formula & space group & case & method & calculated electronic band gap [eV] & measured \\
\hline
Ga2BP2As & I-4m2 & - & HSE06 hybrid DFT & 1.19 & - \\
MgMnSe2 & P-4m2, tetragonal & P = 1.5 GPa & QSGW & 3.57 & - \\
Ru2MoCrN4 & P-6m2 & - & AM05 & 0.00 & - \\
NbC & P-6m2 & +1.6% uniaxial strain along [0001] & PBEsol+SOC & 0.00 & unstrained NbC (NaCl type, Fm-3m): band gap = 0 eV (a metal, no gap) \\